{"compound": "amorphous Al2O3 on monolayer MoS2", "system": "O dangling bond (backed by two Al) (charge -1; 1.6 Å into the amorphous Al2O3 from the interface; nearest its centre are O at 0.0 Å, Al at 1.7 Å and Al at 1.7 Å) in a stack", "method": "PBEsol on HSE06+D3(BJ) geometries", "remark": "atoms' shifts narrowly missed their lab check; one small model of the interface", "defect-induced initial-state S 2p core-level shift for one atom 3.9 Å from the defect center [eV]": -0.26, "defect-induced initial-state O 1s core-level shift for one atom 4.1 Å from the defect center [eV]": -0.35, "defect-induced initial-state S 2p core-level shift for one atom 4.1 Å from the defect center [eV]": -0.22, "defect-induced initial-state Al 2p core-level shift for one atom 4.1 Å from the defect center [eV]": -0.52}